{"compound": "amorphous In-Ga-Zn-O (In:Ga:Zn = 1:4:1)", "system": "Ga atom (bonded to 4 O at 1.84 to 1.88 Å), pristine, quenched model 6", "method": "r2SCAN", "remark": "such values missed their lab check; a learned potential made the glass", "quadrupole interaction constant C_Q of the ⁷¹Ga nucleus [MHz]": -8.8, "quadrupole asymmetry parameter η": 0.34}
{"compound": "Ga-Zn-O in the amorphous phase (Ga:Zn at. ratio 5:1)", "system": "Ga atom (bonded to 4 O at 1.85 to 1.93 Å), pristine, quenched model 3", "method": "HSE06 on r2SCAN geometries", "remark": "such values missed their lab check; a learned potential made the glass", "quadrupole interaction constant C_Q of the ⁷¹Ga nucleus [MHz]": 26.6}
{"compound": "In-Ga-O in the amorphous phase (In:Ga at. ratio 1:2)", "system": "Ga atom (with a share of the trapped electrons; neighbours O at 1.86, 1.89 and 1.91 Å; nearest metal Ga at 2.67 Å; 1.63 Å from the defect) at an O vacancy (charge 0; the missing O was bonded to 3 Ga; nearest metals Ga at 1.6 Å, Ga at 1.7 Å, Ga at 2.3 Å, Ga at 2.9 Å and Ga at 3.1 Å)", "method": "r2SCAN", "remark": "such values missed their lab check; a learned potential made the glass", "quadrupole interaction constant C_Q of the ⁷¹Ga nucleus [MHz]": -11.3, "quadrupole asymmetry parameter η": 0.54}
{"compound": "In-Ga-O in the amorphous phase (In:Ga at. ratio 1:5)", "system": "Ga atom (bonded to 4 O; 2.90 Å from the defect) at an O vacancy (charge +2; the missing O was bonded to 1 In and 2 Ga; nearest metals Ga at 2.2 Å, In at 2.3 Å, Ga at 2.7 Å, Ga at 2.9 Å and Ga at 3.3 Å)", "method": "r2SCAN", "remark": "such values missed their lab check; a learned potential made the glass", "quadrupole interaction constant C_Q of the ⁷¹Ga nucleus [MHz]": 27.7, "quadrupole asymmetry parameter η": 0.79}
{"compound": "Ga-Zn-O in the amorphous phase (Ga:Zn at. ratio 1:1)", "system": "Ga atom (bonded to 4 O; 3.74 Å from the defect) at an O vacancy holding two H (charge 0; as two H on metals; the missing O was bonded to 1 Ga and 2 Zn; nearest metals Ga at 1.8 Å, Zn at 2.0 Å, Zn at 2.1 Å, Zn at 2.8 Å and Zn at 3.7 Å)", "method": "r2SCAN", "remark": "such values missed their lab check; a learned potential made the glass", "quadrupole interaction constant C_Q of the ⁷¹Ga nucleus [MHz]": 13.7, "quadrupole asymmetry parameter η": 0.69}
{"compound": "amorphous Ga-Zn oxide (Ga:Zn = 2:1)", "system": "Ga atom (neighbours O at 1.83, 1.86 and 1.90 Å; H at 1.58 Å; nearest metal Ga at 3.10 Å; 1.58 Å from the defect) at an O vacancy holding two H (charge +2; as one H on metal and a hydroxyl; the missing O was bonded to 2 Ga and 2 Zn; nearest metals Ga at 1.7 Å, Ga at 2.3 Å, Zn at 2.4 Å, Zn at 2.5 Å and Ga at 3.5 Å)", "method": "r2SCAN", "remark": "such values missed their lab check; a learned potential made the glass; the sign means little, as η is near 1", "quadrupole interaction constant C_Q of the ⁷¹Ga nucleus [MHz]": 21.8, "quadrupole asymmetry parameter η": 0.88}
{"compound": "amorphous In-Ga-Zn-O (In:Ga:Zn = 1:3:2)", "system": "Ga atom (bonded to 4 O; 2.43 Å from the defect) at an O vacancy with one H 3.8 Å away (charge -1; as H on metal; the missing O was bonded to 3 Ga; the metals nearest to the vacant site are Ga at 1.4 Å, In at 2.1 Å, Zn at 2.4 Å, Ga at 3.3 Å and Ga at 3.4 Å)", "method": "LAK on r2SCAN geometries", "remark": "such values missed their lab check; a learned potential made the glass; metals trap two of the electrons, and in HSE06 such forms are almost never as stable as charge +1; the sign means little, as η is near 1", "quadrupole interaction constant C_Q of the ⁷¹Ga nucleus [MHz]": 21.0}
{"compound": "amorphous In-Ga-Zn-O (In:Ga:Zn = 3:2:1)", "system": "Ga atom (bonded to 5 O at 1.87 to 2.05 Å), pristine, quenched model 7", "method": "r2SCAN", "remark": "such values missed their lab check; a learned potential made the glass", "quadrupole interaction constant C_Q of the ⁷¹Ga nucleus [MHz]": -15.3, "quadrupole asymmetry parameter η": 0.89}
{"compound": "In-Ga-O in the amorphous phase (In:Ga at. ratio 1:1)", "system": "Ga atom (bonded to 4 O; 1.79 Å from the defect) at an O vacancy (charge +2; the missing O was bonded to 1 In and 2 Ga; nearest metals Ga at 1.7 Å, Ga at 1.8 Å, In at 2.1 Å, Ga at 2.9 Å and Ga at 3.2 Å)", "method": "LAK on r2SCAN geometries", "remark": "such values missed their lab check; a learned potential made the glass; includes a lasting rearrangement of the glass", "quadrupole interaction constant C_Q of the ⁷¹Ga nucleus [MHz]": -12.3}
{"compound": "amorphous Ga-Zn oxide (Ga:Zn = 1:2)", "system": "Ga atom (bonded to 4 O; 2.37 Å from the defect) at an O vacancy (charge 0; the missing O was bonded to 2 Ga and 1 Zn; nearest metals Zn at 1.5 Å, Ga at 1.9 Å, Ga at 2.4 Å, Zn at 3.2 Å and Zn at 3.4 Å)", "method": "LAK on r2SCAN geometries", "remark": "such values missed their lab check; a learned potential made the glass", "quadrupole interaction constant C_Q of the ⁷¹Ga nucleus [MHz]": 20.0}
{"compound": "amorphous In-Ga-Zn oxide (In:Ga:Zn = 1:1:4)", "system": "Ga atom (bonded to 4 O; 3.65 Å from the defect) at an O vacancy holding one H (charge -1; as H on metal; the missing O was bonded to 1 Ga and 2 Zn; nearest metals Ga at 1.6 Å, Zn at 1.7 Å, Zn at 2.3 Å, Zn at 3.1 Å and Zn at 3.2 Å)", "method": "LAK on r2SCAN geometries", "remark": "such values missed their lab check; a learned potential made the glass; metals trap two of the electrons, and in HSE06 such forms are almost never as stable as charge +1", "quadrupole interaction constant C_Q of the ⁷¹Ga nucleus [MHz]": -16.6}
{"compound": "InGaZnO4 (amorphous, quench rate = 270 K/ps)", "system": "Ga atom (bonded to 4 O; 3.90 Å from the defect) at an O vacancy (charge +2; the missing O was bonded to 1 In and 2 Ga; nearest metals Ga at 2.0 Å, In at 2.1 Å, In at 2.8 Å, Ga at 3.0 Å and Ga at 3.1 Å)", "method": "HSE06 on r2SCAN geometries", "remark": "such values missed their lab check; a learned potential made the glass", "quadrupole interaction constant C_Q of the ⁷¹Ga nucleus [MHz]": 9.4}
{"compound": "amorphous In-Ga-Zn-O (In:Ga:Zn = 2:3:1)", "system": "Ga atom (bonded to 4 O; 1.93 Å from the defect) at an O vacancy (charge +2; the missing O was bonded to 1 In and 2 Ga; nearest metals Ga at 1.9 Å, In at 2.0 Å, Ga at 2.2 Å, In at 2.9 Å and Ga at 3.6 Å)", "method": "LAK on r2SCAN geometries", "remark": "such values missed their lab check; a learned potential made the glass; includes a lasting rearrangement of the glass", "quadrupole interaction constant C_Q of the ⁷¹Ga nucleus [MHz]": -13.0}
{"compound": "amorphous In-Ga-Zn-O (In:Ga:Zn = 1:3:6)", "system": "Ga atom (bonded to 4 O at 1.82 to 1.90 Å), pristine, quenched model 6", "method": "r2SCAN", "remark": "such values missed their lab check; a learned potential made the glass; the sign means little, as η is near 1", "quadrupole interaction constant C_Q of the ⁷¹Ga nucleus [MHz]": -10.8, "quadrupole asymmetry parameter η": 0.92}
{"compound": "Ga-Zn-O in the amorphous phase (Ga:Zn at. ratio 1:5)", "system": "Ga atom (bonded to 4 O at 1.79 to 1.90 Å), pristine, quenched model 4", "method": "HSE06 on r2SCAN geometries", "remark": "such values missed their lab check; a learned potential made the glass", "quadrupole interaction constant C_Q of the ⁷¹Ga nucleus [MHz]": -20.6}
{"compound": "Ga2O3 in the amorphous phase", "system": "Ga atom (bonded to 5 O; 3.41 Å from the defect) at interstitial H (charge -1; as H on metal; nearest metals Ga at 1.5 Å, Ga at 2.6 Å, Ga at 3.4 Å, Ga at 3.4 Å and Ga at 3.5 Å)", "method": "r2SCAN", "remark": "such values missed their lab check; a learned potential made the glass; usually not the lowest form at this charge", "quadrupole interaction constant C_Q of the ⁷¹Ga nucleus [MHz]": -20.0, "quadrupole asymmetry parameter η": 0.54}
{"compound": "In-Ga-O in the amorphous phase (In:Ga at. ratio 3:1)", "system": "Ga atom (bonded to 4 O; 3.96 Å from the defect) at interstitial H (charge +1; as a hydroxyl; nearest metals Ga at 2.2 Å, In at 2.6 Å, In at 2.6 Å, In at 2.7 Å and In at 2.7 Å)", "method": "LAK on r2SCAN geometries", "remark": "such values missed their lab check; a learned potential made the glass", "quadrupole interaction constant C_Q of the ⁷¹Ga nucleus [MHz]": -14.4}
{"compound": "amorphous In-Ga-Zn-O (In:Ga:Zn = 1:2:1)", "system": "Ga atom (bonded to 4 O; 3.38 Å from the defect) at an O vacancy holding one H (charge -1; as H on metal; the missing O was bonded to 1 In, 1 Ga and 1 Zn; nearest metals Zn at 1.7 Å, Ga at 1.9 Å, In at 2.6 Å, Ga at 3.0 Å and Ga at 3.4 Å)", "method": "HSE06 on r2SCAN geometries", "remark": "such values missed their lab check; a learned potential made the glass; it may ionize in a larger cell; metals trap two of the electrons, and in HSE06 such forms are almost never as stable as charge +1", "quadrupole interaction constant C_Q of the ⁷¹Ga nucleus [MHz]": 12.2}
{"compound": "amorphous In-Ga-Zn-O (In:Ga:Zn = 1:1:2)", "system": "Ga atom (neighbours O at 1.83, 1.84 and 1.85 Å; H at 1.62 Å; nearest metal Ga at 3.08 Å; 1.62 Å from the defect) at an O vacancy with one H 3.1 Å away (charge -1; as H on metal; the missing O was bonded to 2 Ga and 1 Zn; the metals nearest to the vacant site are In at 1.8 Å, Zn at 2.1 Å, Ga at 2.7 Å, In at 3.0 Å and Ga at 3.1 Å)", "method": "LAK on r2SCAN geometries", "remark": "such values missed their lab check; a learned potential made the glass; it may ionize in a larger cell; metals trap two of the electrons, and in HSE06 such forms are almost never as stable as charge +1", "quadrupole interaction constant C_Q of the ⁷¹Ga nucleus [MHz]": -13.3, "quadrupole asymmetry parameter η": 0.55}
{"compound": "amorphous In-Ga-Zn-O (In:Ga:Zn = 4:1:1)", "system": "Ga atom (bonded to 4 O at 1.83 to 1.94 Å), pristine, quenched model 6", "method": "HSE06 on r2SCAN geometries", "remark": "such values missed their lab check; a learned potential made the glass; the sign means little, as η is near 1", "quadrupole interaction constant C_Q of the ⁷¹Ga nucleus [MHz]": 17.4}